Crystal, Space group, System, experiment, Theory, Result
hexagonal Ge3Si, P6_3mc, -, -, GFN1-xTB (tight binding), lowest optical phonon at the zone centre (negative if imaginary) 44.59 cm⁻¹
orthorhombic PtNiAgCu5, Pmm2, -0.75% [001] uniaxial strain, -, SevenNet-0 (machine-learned potential), "energy relative to the unstrained cell 0.185 meV/atom; uniaxial stress, positive in tension -0.601 GPa"
monoclinic Y2MgZrO6, P2_1/c, -, -, MACE-MPA-0+D3(BJ) (machine-learned potential), volume 12 Å³ per atom
tetragonal LaSi2TaO8, I-4m2, -, -, PBEsol, lowest optical phonon at the zone centre (negative if imaginary) 88.92 cm⁻¹
Ni3Cu3Sn2, Pm, +3% biaxial strain in the (001) plane, -, PET-OMat-S (machine-learned potential), volume 14 Å³ per atom
hexagonal Be2YN2Cl, P-6m2, biaxially strained by -1.6% in the (0001) plane, -, GLLB-SC, calculated band gap 2.2 eV
monoclinic Cu2SnS3, Cm, "ordered, space group Cm", "Cu2SnS3 (phase not stated): formation enthalpy -263.79 kJ/mol (298 K, from measured reaction enthalpy plus reference data)", PBE, formation energy -0.3 eV per atom
Zr4VC5, R-3m, -0.75% biaxial strain in the (0001) plane, -, PET-MAD-S 1.6 (machine-learned potential), volume 12 Å³ per atom